Computed values

Rh<sub>2</sub>CuAl<sub>2</sub> [P3m1]
functional: DFT (PBE)
volume per atom: 15.3 Å^3/atom

Hf<sub>2</sub>GeSiO<sub>8</sub> [I-4]
functional: vdW-DF-cx
computed direct gap E<sub>g</sub>,dir: 4.615 eV

WSnO<sub>4</sub> [P4/mmm]
functional: DFT (PBE)
average DOS within approximately ±0.2 eV of the Fermi level: 0.651 states/eV per atom

Mn<sub>3</sub>HgS<sub>3</sub>Se [Pm]
functional: DFT (PBEsol)
magnetic moment per atom: 1.87 Bohr magnetons per atom